Al₂Co₅Ni (I4/mmm) was studied in PET-OMat-S (machine-learned potential), where its elastic modulus C44 equals 102.2 GPa, its VRH Poisson's ratio equals 0.381, its polycrystalline longitudinal elastic wave velocity vl equals 5.559 km s⁻¹, its polycrystalline shear wave velocity equals 2.438 km s⁻¹ and its θD^el equals 364.4 K.

Sr2CoGe (R3m) was studied in MACE-MPA-0 (machine-learned potential), where its elastic modulus C44 equals 6.49 GPa and its VRH Poisson's ratio equals 0.324.

Sn8GeSi7 (P-4) was studied in PET-OMat-S (machine-learned potential), where its elastic modulus C44 equals 41.20 GPa, its VRH Poisson's ratio equals 0.239, its empirically estimated Vickers hardness equals 4.955 GPa, its polycrystalline longitudinal elastic wave velocity vl equals 4.593 km s⁻¹, its polycrystalline shear wave velocity equals 2.689 km s⁻¹ and its θD^el equals 292.8 K.

Within PET-OMat-S (machine-learned potential), Sr₂PdAl (R3m) is found to have an elastic modulus C44 of 8.08 GPa, a VRH Poisson's ratio of 0.381, a polycrystalline longitudinal elastic wave velocity vl of 3.674 km s⁻¹, a polycrystalline shear wave velocity of 1.612 km s⁻¹ and a θD^el of 166.0 K.

Within PET-MAD-S 1.6 (machine-learned potential), YScSe (P4/nmm) (keeping the YScTe lattice) is found to have an elastic modulus C44 of 30.48 GPa, a VRH Poisson's ratio of 0.304, a polycrystalline longitudinal elastic wave velocity vl of 3.983 km s⁻¹, a polycrystalline shear wave velocity of 2.113 km s⁻¹ and a θD^el of 239.9 K.

La3SnC2 (I4/mmm) was studied in MACE-MPA-0 (machine-learned potential), where its elastic modulus C44 equals 19.13 GPa, its VRH Poisson's ratio equals 0.324, its polycrystalline longitudinal elastic wave velocity vl equals 3.807 km s⁻¹, its polycrystalline shear wave velocity equals 1.944 km s⁻¹ and its θD^el equals 226.6 K.

InGa₅P₂Bi₄ (P3m1) was studied in MACE-MPA-0 (machine-learned potential), where its elastic modulus C44 equals 12.15 GPa, its VRH Poisson's ratio equals 0.367, its polycrystalline longitudinal elastic wave velocity vl equals 3.133 km s⁻¹, its polycrystalline shear wave velocity equals 1.434 km s⁻¹ and its θD^el equals 155.5 K.

Within PET-MAD-S 1.6 (machine-learned potential), Sn3Mg2SeTe4 (R3m) is found to have an elastic modulus C44 of 31.85 GPa, a VRH Poisson's ratio of 0.260, a polycrystalline longitudinal elastic wave velocity vl of 3.650 km s⁻¹, a polycrystalline shear wave velocity of 2.077 km s⁻¹ and a θD^el of 223.7 K.

Within PET-MAD-S 1.6 (machine-learned potential), Ca₂Mg₅Si₃ (P4mm) is found to have an elastic modulus C44 of 33.01 GPa, a VRH Poisson's ratio of 0.216, a polycrystalline longitudinal elastic wave velocity vl of 6.644 km s⁻¹, a polycrystalline shear wave velocity of 4.000 km s⁻¹ and a θD^el of 465.4 K.

Within MACE-MPA-0 (machine-learned potential), MnAl6Sn2 (P-62m) is found to have an elastic modulus C44 of 14.67 GPa, a VRH Poisson's ratio of 0.425, a polycrystalline longitudinal elastic wave velocity vl of 4.096 km s⁻¹, a polycrystalline shear wave velocity of 1.477 km s⁻¹ and a θD^el of 189.3 K.

Within PET-OMat-S (machine-learned potential), FePt₂Ga (I4/mmm) is found to have an elastic modulus C44 of 54.00 GPa, a VRH Poisson's ratio of 0.354, a polycrystalline longitudinal elastic wave velocity vl of 3.864 km s⁻¹, a polycrystalline shear wave velocity of 1.839 km s⁻¹ and a θD^el of 252.5 K.

Cd₅HgSSe₅ (R3) was studied in PET-MAD-S 1.6 (machine-learned potential), where its elastic modulus C44 equals 11.94 GPa, its VRH Poisson's ratio equals 0.367, its polycrystalline longitudinal elastic wave velocity vl equals 3.434 km s⁻¹, its polycrystalline shear wave velocity equals 1.573 km s⁻¹ and its θD^el equals 173.0 K.

Pd₃Au₂Sn₃ (R3̄m) was studied in hybrid DFT (HSE06), where its elastic modulus C44 equals 35.12 GPa, its VRH Poisson's ratio equals 0.409, its polycrystalline longitudinal elastic wave velocity vl equals 3.388 km s⁻¹, its polycrystalline shear wave velocity equals 1.332 km s⁻¹ and its θD^el equals 169.6 K.

Within PET-OMAD-S (machine-learned potential), CaPdCuGa₂ (I4̄m2) is found to have an elastic modulus C44 of 26.47 GPa, a VRH Poisson's ratio of 0.380, a polycrystalline longitudinal elastic wave velocity vl of 3.970 km s⁻¹, a polycrystalline shear wave velocity of 1.744 km s⁻¹ and a θD^el of 224.1 K.

SrCu₂GeSb₂ (P3̄m1) (keeping the SrCu₂SnSb₂ lattice) was studied in PET-MAD-S 1.6 (machine-learned potential), where its elastic modulus C44 equals 14.29 GPa, its VRH Poisson's ratio equals 0.321, its polycrystalline longitudinal elastic wave velocity vl equals 3.168 km s⁻¹, its polycrystalline shear wave velocity equals 1.626 km s⁻¹ and its θD^el equals 186.3 K.

Mg3Y4Sn (R-3m) was studied in PET-OMAD-S (machine-learned potential), where its elastic modulus C44 equals 20.83 GPa, its VRH Poisson's ratio equals 0.293, its polycrystalline longitudinal elastic wave velocity vl equals 4.163 km s⁻¹, its polycrystalline shear wave velocity equals 2.253 km s⁻¹ and its θD^el equals 252.9 K.